DFT results

Crystal & System & Functional & Remark & Anharmonic frequency (Morse estimate) [cm-1] \\
\hline
α-cristobalite SiO2(101) with 4.9 single silanols per nm² & band of the O-H stretch of weakly hydrogen-bonded OH bonded to Si (the higher in wavenumber of 2 such; 2 modes per cell) at the reacting site before the step O-H* + Hf(MeCp)2Me(OMe) → O-Hf(MeCp)Me(OMe)* + MeCpH, 1.6 nm² cell & r²SCAN+rVV10 & such values missed their lab check in r2SCAN+rVV10; rough for a hydrogen-bonded group & 3582 \\